Simulation summary

a free-standing (101) film of 6 cation layers cut from tetragonal (P42/nmc) HfO2, indexed on a 3.6 × 3.6 × 5.2 Å cell, 1×2 cell, bare, doped with 2 Al for Hf and 1 O vacancy per 89 Å² cell, dopants in the second cation layer
functional: one-shot HSE06 on r2SCAN+rVV10 orbitals and geometries
remark: not checked against measurements; the doped film is only metastable
Al solution energy referenced to α-Al2O3 and m-HfO2: 0.156 eV per Al